An O atom (bonded to 1 In, 1 Ga and 2 Zn; 3.92 Å from the defect) at an O vacancy holding one H (charge +1; as H on metal; the missing O was bonded to 3 Ga and 1 Zn; nearest metals Ga at 2.1 Å, Zn at 2.2 Å, Ga at 2.4 Å, Ga at 2.5 Å and Ga at 3.1 Å) in amorphous InGaZnO4 with a low mass density of 5.53 g cm⁻³ was studied in r²SCAN (remark: not checked against measurements; a learned potential made the glass; the structure isn't a minimum in HSE06; without the cell's charged background, about 0.2 eV higher per unit of positive charge; with the core hole its sign may differ), where its O 1s binding energy shift in the initial-state approximation, relative to the O mean in the pristine film equals 0.48 eV and its defect-induced initial-state shift in the O 1s binding energy of the same atom equals 0.40 eV.